{"formula": "C14H10O4Sn", "sg": "P-1", "xc": "r2SCAN+rVV10 shifted to the HSE06 gap", "zero-frequency electronic refractive index": 1.98, "ion-clamped dielectric constant": 3.93, "refractive index n (λ = 589 nm)": 2.14, "zero-frequency electronic birefringence Δn(0)": 0.135, "birefringence Δn at 589 nm": 0.171, "Abbe value": 6.9}